First-principles data

rev-vdW-DF2 run on MoF6 on Si-terminated tetragonal MoSi2(112) in the presence of preadsorbed fluorine (14.5 × 10¹⁴ atoms/cm²), 1.24 nm² cell (remark: the surface itself rearranges; the layer rearranges into a lower form than its reference; it may split as it lands; the layer has a lower arrangement that the search missed; may include a further rebuilding of the surface) finished: shortest bond from adsorbate F to surface Si = 1.76 Å, longest Mo-F bond length within the adsorbate = 2.21 Å